| Compound | Case | Theory | Remark | Harmonic frequency [cm⁻¹] |
|---|---|---|---|---|
| otherwise H-covered Si(001)-2×1 | band of the umbrella of SiH3 bonded to Si (one mode per cell) at the reacting site after the step Si2H6(g) → Si2H5* + H* (at the two atoms of one dimer (bare Si and bare Ge)), 2.4 nm² cell | GGA-PBEsol | the product may have lower forms | 812 |